Q: What does DD-PBE0 on HSE06 geometries give for a monovacancy adjacent to a substitutional Ge impurity in diamond (C) (charge +1, spin 1/2, about C2h symmetry, nucleus: C with 4 C at 1.53 to 1.55 Å, 2.44 Å from the atom with the most spin, mean of 4 alike)?
A: The A_iso(¹³C) is 8.23 MHz, the b(¹³C) (where A∥ = a + 2b) is 2.62 MHz and the Voronoi spin population of the atom is 0.017 electrons.